Simulation summary

- CH$_{2}$OH adsorbed on the (111) face of iridium with an existing adlayer of 3.1 acac/nm², 1.61 nm² cell, acac: acetylacetonate: rev-vdW-DF2 (remark: the layer has a lower arrangement that the search missed; the search may have missed a lower arrangement of the layer) d$_{min}$(C–Ir), adsorbate C to surface Ir 2.08 Å, d$_{min}$(O–Ir), adsorbate O to surface Ir 2.24 Å, internal C-H bond length of the adsorbate 1.09 Å, internal C-O bond length of the adsorbate 1.48 Å, internal O-H bond length of the adsorbate 0.99 Å